Crystal & Space group & System & Theory & Remark & net moment change per monovacancy (ΔM_vac) [μ_B] \\
\hline
Rb2TiSi6O15 & Cc, No. 9 & neutral missing O atom (VO) & r²SCAN & - & 0.00 \\
BaVN2 & Cmce, No. 64 & neutral missing N atom (Va_N) & r²SCAN & - & 1 \\
Rb2Pb2Te3 & Pnma, No. 62 & neutral missing Te atom (VTe) & r2SCAN+rVV10 & - & 0.00 \\
PrFe3(BO3)4 & R32 & neutral O vacancy & r2SCAN+U & 4f moments left out & 2 \\